Computed values

[rev-vdW-DF2] SnTiMoTe6 in Cm, +0.5% biaxial strain in the (001) plane: unit-cell parameter a = 14.77 Å, b-axis lattice constant = 3.751 Å, c-axis lattice parameter = 9.215 Å, mass density = 6.867 g/cc, ⟨dNN⟩ = 2.781 Å, minimum first-shell distance around Sn = 2.955 Å
[MS2] GeTaCSn in No. 25, P = 4.5 GPa: near-Fermi-level density of states (DOS, window half-width ≈ 0.2 eV) = 0.458 states/eV per atom, average Fermi velocity = 5.039 10⁵ m/s
[r2SCAN0] Ga5ScN6 in No. 156, at the lattice parameters of Ga5AlN6: calculated smallest direct gap = 4.440 eV
[PBE] Ba3Zr2S7 in No. 139: heat of formation = -1.9 eV per atom